Computed values

According to B3LYP-D4/C-PCM, the second transition state for Si–O bond breaking in SiO2 wet etching by aqueous HF with H3O⁺ (cluster model Si(OH)F2-OSi(OH)3) (3 further explicit waters, etchant at 1 mol/L, its parts already together, associative path; at this point: H transfer) has a d(Si–O) for the bond to the leaving group of 1.903 Å and an abs(ν_imag) of 341 1/cm. At the B3LYP-D4/C-PCM level, the second transition state in the aqueous cleavage of the Si-O bond of Si(OH)2F-OSi(OH)3 (a cluster model of SiO2) by HF with H3PO4 (3 further explicit waters, etchant at 1 mol/L, its parts already together, associative path; at this point: H transfer) shows a d(Si–O) for the bond to the leaving group of 1.902 Å and an abs(ν_imag) of 356 1/cm. According to B3LYP-D4/C-PCM, the first transition state in the aqueous cleavage of the Si-O bond of Si(OH)2-O in the ring Si(OH)2O(SiH2O)3 (a cluster model of SiO2) by OH⁻ (3 further explicit waters, etchant at 1 mol/L, associative path; at this point: Si-O forms and H transfer) has a d(Si–O) for the bond to the leaving group of 1.644 Å, an abs(ν_imag) of 188 1/cm, a length of the partially formed Si-O bond of 2.408 Å and an entering group–reaction centre–leaving group angle of 83 degrees. According to ωB97X-D3(BJ), the gas-phase reaction Si(CH3)3(N(CH3)2) + Si(OH)(NH2)3 → Si(CH3)3(OSi(NH2)3) + HN(CH3)2 (second reactant: a molecular model of a silanol on nitride; surface modeled: silicon nitride) has a Si-O bond length in the first product (bond formed by the reaction) of 1.65 Å, a MBO of the newly formed Si–O bond in product 1 of 1.10, a Hirshfeld (stockholder) charge on the silicon atom at the site of reaction in the first product of 0.45 e, a r_H–N (new bond in product 2) of 1.01 Å and a Mayer bond index for the H-N bond formed in the second product of 0.98.